First-principles data

crystal	space group	method	remark	result
Zr$_2$AuCu	Cmmm, No. 65	HSE03	without LO-TO splitting	highest Γ-point phonon frequency 224 cm⁻¹
CaAgRhH6	F-43m	DFT (PBEsol)	-	V/N 9.1 Å^3/atom